Calculated properties

Task: estimate the RPBE//rev-vdW-DF2 result for SiH2Cl2 adsorbed on Ni-terminated δ-Ni2Si(100) (axes b < a < c) precovered with 22.9 Ni per nm² (A = 1.05 nm²) (remark: the same calculation in rev-vdW-DF2 missed its lab check on clean surfaces; an adsorbed state may be short-lived; it may split as it lands).
Answer: adsorption energy (negative if bound) -0.03 eV

Task: estimate the r2SCAN+rVV10 result for the reaction Si-O + H2S → Si-SH + H-O of one molecule with one Si-O bond in amorphous Si$_{28}$B$_6$P$_4$O$_{75}$ (BPSG, 3 B : 2 P : 14 Si) (at one 1.6 Å bond selected for low product energy, attacked Si coordinated by 4 O, leaving O by 1 B and 1 Si, Si–O–B angle 140°) (remark: the glass is a bond-switching model).
Answer: zero-point correction to the energy of the molecule beside the bond before it reacts (relative to the free gas and the empty glass) 0.07 eV, zero-point correction to the transition-state energy (relative to the free gas and the empty glass) 0.02 eV and zero-point correction to the reaction energy (from the free gas and the empty glass) 0.16 eV

Task: estimate the ωB97M-V/SMD//B3LYP-D4 result for Si–N bond rupture upon H$_3$PO$_4$ attack on the silicon nitride model compound Si(OH)$_3$-NHSiH$_3$ in aqueous media (no explicit water beyond the model, etchant concentration 1 mol·L⁻¹, associative mechanism) (remark: this method missed its lab check; ωB97M-V's Si-N barriers are far below those from measured etch rates).
Answer: gas-phase electronic part of the Gibbs energy barrier at 25 °C -8.2 kJ/mol, continuum solvation part of the Gibbs energy barrier at 25 °C -21.4 kJ/mol, zero-point part of the Gibbs energy barrier at 25 °C 10.8 kJ/mol, thermal enthalpy part of the Gibbs energy barrier at 25 °C -1.5 kJ/mol and entropic (-TΔS) part of the Gibbs energy barrier at 25 °C 51.3 kJ/mol

Q: What does HISS give for interstitial H near the interface of HfO2 on In-terminated InAs(001) (1.8 Å into the InAs from interface 1, the upper cation-terminated (001) face of InAs against HfO2, bonded to 1 O at charge +1, bonded to 1 In at charge -1, Fermi level at the VBM of InAs, against H2 molecules) (remark: one site in one model; its depth differs with its charge; not checked against measurements)?
A: The formation energy (charge +1) is -1.11 eV.